Simulation summary

Al1 O3 Y1 (space group No. 74), Zr substitutional on Y, 1 of 8 replaced by LDA (remark: doubtful: it includes the strain energy of another functional's geometry) => substitution energy 3.15 eV
C3 Ge2 (space group No. 160) by PET-OMat-S (machine-learned potential) (remark: doubtful: it includes the strain energy of another functional's geometry) => enthalpy of formation 0.79 eV per atom